DFT results

Calculations on CH2OH(ads) → CH2(ads) + OH(ads) on Ru(0001) with r2SCAN+rVV10//rev-vdW-DF2 (remark: not checked against measurements) yield a reaction energy with each species adsorbed separately of -1.01 eV.
With optB88-vdW//rev-vdW-DF2, we obtain for the reaction CoCp(CO)2* + H* → Co(CO)2* + CpH* on Si-terminated CoSi2(111) (remark: this method puts whole depositions too far uphill) a reaction energy with each species adsorbed separately of -0.85 eV.
With HSE06-D3(BJ)//r2SCAN+rVV10, we obtain for the reaction [C2H3O2]* + Ti(NMe2)4 → NMe2* + [C2H3O2]Ti(NMe2)3 (Ti(NMe2)4 = tetrakis(dimethylamido)titanium) at a full inhibitor layer of acetic acid (bound by AcOH + OH* → C2H3O2* + H2O; 3.4 per nm²), less one molecule per cell, on amorphous SiO2 with 4.1 OH per nm² (1.45 nm² cell) (remark: not checked against measurements; one patch of a glass that a learned potential made; the slab has a lower form) a reaction energy before product desorption, relative to the separated reactants of -1.23 eV.
With rev-vdW-DF2, we obtain for the loss of one H atom from adsorbed AlHF to the Mo(110) surface, leaving AlF* and H* (remark: this method puts whole depositions too far uphill) a reaction energy with each species adsorbed separately of -0.33 eV.
Calculations on the reaction SiBr2Cl2* → SiBrCl2* + Br* on Si-terminated C54-TiSi2(111) with RPBE//rev-vdW-DF2 (remark: not checked against measurements) yield a reaction energy with each species adsorbed separately of -0.51 eV.
Calculations on the reaction cyclo[CH(CH3)CH2CH2CH2CH2]* → cyclo[C(CH3)CH2CH2CH2CH2]* + H* on Si-terminated PtSi(011) (axes b < a < c) with RPBE//rev-vdW-DF2 (remark: not checked against measurements) yield a reaction energy with each species adsorbed separately of -0.69 eV.
With RPBE//rev-vdW-DF2, we obtain for the dissociation of adsorbed SiBr3CH3 into adsorbed SiBr3 and CH3 on Si-terminated hexagonal MoSi2(10-11) (remark: not checked against measurements; the surface itself rearranges) a reaction energy with each species adsorbed separately of 0.18 eV.
With optB88-vdW//rev-vdW-DF2, we obtain for the loss of one H atom from adsorbed C2H5 to the Rh(111) surface, leaving C2H4* and H* (remark: not checked against measurements) a reaction energy with each species adsorbed separately of -0.28 eV.
Calculations on the etch step *NbCl + *Cl → NbCl2(g) (the Nb is an adatom, and takes Cl from the terrace) on Nb(110) with a terrace Cl density of 3.3 per nm² (1.23 nm² cell) with r2SCAN+rVV10 (remark: not checked against measurements; the open-shell product is less sure) yield an energy change of reaction through to fully separated products of 5.36 eV, a reaction energy of the product desorption step of 5.08 eV and an energy cost of releasing the gaseous product from its lowest adsorbed form found of 5.25 eV.
Calculations on the reaction Zr(cyclo[CCHCHCHCH])* → Zr* + cyclo[CCHCHCHCH]* on Si-terminated ZrSi2(021) (axes c < a < b) with optB88-vdW//rev-vdW-DF2 (remark: this method puts whole depositions too far uphill) yield a reaction energy with each species adsorbed separately of 0.95 eV.
Calculations on the reaction Ru(C6H6)(chd·H)* + H2 → RuH(C6H6)(chd·H)* + H* (with that H on an atom that held the fragment) on amorphous Si3N4 with 4.3 NH2 and 4.3 NH per nm², carrying the product of N-H* + Ru(C6H6)(chd) → N-Ru(C6H6)(chd·H)* (1.16 nm² cell) with ωB97M-V//r2SCAN+rVV10 (remark: not checked against measurements; its edge-sharing tetrahedra may be unusually reactive; one patch of a glass that a learned potential made; the precursor's own reaction is doubtful; the slab has a lower form) yield a reaction energy before product desorption, relative to the separated reactants of -0.46 eV.
With RPBE//rev-vdW-DF2, we obtain for the loss of one H atom from adsorbed CH3CCH to the W(110) surface, leaving CH2CCH* and H* (remark: not checked against measurements) a reaction energy with each species adsorbed separately of 0.18 eV.
Calculations on the reaction CHC* → CH* + C* on Mo/N-terminated β-Mo2N(001) with optB88-vdW//rev-vdW-DF2 (remark: not checked against measurements) yield a reaction energy with each species adsorbed separately of -1.12 eV.
Calculations on conversion of the ring species cyclo[CH(SiH2)CHCHCHCH]* to cyclo[CH(SiH)CHCHCHCH]* with release of H* onto Co/Si-terminated CoSi(100) with optB88-vdW//rev-vdW-DF2 (remark: not checked against measurements) yield a reaction energy with each species adsorbed separately of 0.36 eV.
With optB88-vdW//r2SCAN+rVV10, we obtain for the reaction Ru(PhEt)(Et-chd·H)* + H2 → RuH(PhEt)* + Et-chd·H2 on amorphous TiO2 with 4.1 OH per nm², carrying the product of O-H* + Ru(PhEt)(Et-chd) → O-Ru(PhEt)(Et-chd·H)* (1.46 nm² cell) (remark: not checked against measurements; one patch of a glass that a learned potential made; the precursor's own reaction is doubtful) a reaction energy before product desorption, relative to the separated reactants of -0.08 eV, a reaction energy to the fully separated products, referenced to the separated reactants of 0.74 eV, an energy of the separated products relative to the separated reactants, with surface annealing of 0.33 eV and a byproduct desorption energy, E_des of 0.82 eV.
With optB88-vdW//rev-vdW-DF2, we obtain for the reaction CH2NC* → CH2* + CN* on Ni/Si-terminated NiSi(111) (remark: not checked against measurements) a reaction energy with each species adsorbed separately of -0.24 eV.
Calculations on P(CH3)3(ads) → P(CH3)2(ads) + CH3(ads) on Cu(111) with rev-vdW-DF2 (remark: not checked against measurements) yield a reaction energy with each species adsorbed separately of 0.85 eV.
Calculations on the reaction O-H* + O-GaMe2* → (O)2GaMe* + CH4 (later ligand exchange; following O-H* + GaMe3 → O-GaMe2* + CH4; the grafted Ga is bonded to one O and one OH of the surface) on bixbyite In2O3(111) with a bridging hydroxyl coverage of 3.4 OH/nm² (1.78 nm² cell) with RPBE//r2SCAN+rVV10 (remark: not checked against measurements) yield an overall reaction energy to separated products, best site found of 0.09 eV.
With r2SCAN on r2SCAN+rVV10 geometries, we obtain for the reaction Al-O + CH3OH → Al-OCH3 + H-O of one molecule with one Al-O bond in a-Al2O3 (at one 1.77 Å bond picked as typical, with the attacked Al bonded to 5 O, and the leaving O to 3 Al at angles of 127° and 130° to the bond) (remark: the same calculation in r2SCAN+rVV10 missed its lab check on reaction energies; a learned potential made the glass; other bonds change too; the search is unsure in glasses with a metal; the molecule splits at another bond first) a ΔE_rxn (vs. free molecule + empty glass, negative = favourable) of 2.52 eV.
Calculations on the reaction Ta(N(CH3)2)3N* → Ta(N(CH3)2)3* + N* on N-terminated ε-TaN(10-11) with RPBE//rev-vdW-DF2 (remark: this method puts whole depositions too far uphill) yield a reaction energy with each species adsorbed separately of 0.79 eV.
With PBE0-D3(BJ) on r2SCAN+rVV10 geometries, we obtain for the reaction Si-O + HCl → Si-Cl + H-O of one molecule with one Si-O bond in OSG (SiCOH) with a Si-CH2-Si to Si-O-Si ratio of 1:3 (Si32C16O48H32 cell) (at one 1.63 Å bond picked for a low product, with the attacked Si bonded to 3 O and 1 C, and the leaving O to 2 Si at an angle of 148° to the bond) (remark: the same calculation in r2SCAN+rVV10 missed its lab check on reaction energies; the glass is a bond-switching model) a ΔE_rxn (vs. free molecule + empty glass, negative = favourable) of 0.00 eV.
With HSE06-D3(BJ)//r2SCAN+rVV10, we obtain for the etch step (*Ge)SiH3 + H(g) → *Ge• + SiH4(g) (H• breaking the last Si-Ge back bond, from the Si side; once the site has reacted with 2 H2) on H-terminated Si0.5Ge0.5(100)-(2×1) surface with one H per dimer atom (at a site where one Si atom starts bonded to H at 1.48, H at 1.48, H at 1.49, Ge at 2.39 Å, 1.22 nm² cell) (remark: not checked against measurements; one random arrangement of the alloy) an energy of the separated products relative to the separated reactants of -1.31 eV.
Calculations on the reaction AlH3Cl* + RhCl2* → AlH2Cl* + RhHCl2* on the Al/Rh-terminated RhAl(110) surface with RPBE//rev-vdW-DF2 (remark: this method puts whole depositions too far uphill) yield a reaction energy with each species adsorbed separately of -0.19 eV.
With optB88-vdW//rev-vdW-DF2, we obtain for dissociation of adsorbed CH2N into HCN* and H* on Si-terminated NiSi2(111) (remark: not checked against measurements) a reaction energy with each species adsorbed separately of 0.48 eV.